formula	symmetry	functional	result
thortveitite-type Ca2As2O7	C2/m	r2SCAN+rVV10	ρ$_{calc}$ 3.63 g/cc; formation energy with respect to competing phases 21 meV atom⁻¹; cohesive energy E$_c$ 5.08 eV per atom
tetragonal Ir$_7$TiB	P4/nmm	DFT (PBE)	ρ$_{calc}$ 18.59 g/cc; formation energy with respect to competing phases 112 meV atom⁻¹; cohesive energy E$_c$ 7.25 eV per atom; Fermi-level density of states 1.00 per eV per atom